Calculated properties

We ran HISS on the (100) surface of SrRuPF (P4/nmm) (4.0 Å film) and found that its calculated band gap is 0.60 eV.
When CoNi2Si3 (P4/mmm) is calculated with GFN1-xTB (tight binding) (remark: doubtful: it relaxed to a cell whose proportions differ from the given one's by over 8%), the volume is 12.1 Å³/atom.
When a Te-for-Br substitution in Li4CuNBr2 (Immm, orthorhombic) (1/10 substitution) is calculated with PBEsol, the net spin moment of the cell is 1 μB and the largest spin moment on one atom is 0.110 μB.
When the SrGaAlSe4(101) surface (P4/nbm, tetragonal) (7.2 Å slab) is calculated with r2SCAN, the ionization energy is 5.92 eV.
When the (100) surface of Ti4Nb2CN5 (C2/m) (9.1 Å film) is calculated with PBEsol, the work function is 3.33 eV.
Experiment gives undoped Zn2SiO4 (willemite, R-3) a band gap of 5.4 eV. When a Te-for-Zn substitution in zinc silicate-II (1/8 substitution) is calculated with HSE06 (remark: doubtful), the calculated widest gap near the Fermi level is 2.614 eV.
When CsKTe (P4/nmm) is calculated with PBEsol, the bulk modulus is 13 GPa.
When a Mn-for-Co substitution in CoNi2Ga3 (P4/mmm, tetragonal) (1/4 substitution) is calculated with r2SCAN, the substitution energy is 0.08 eV.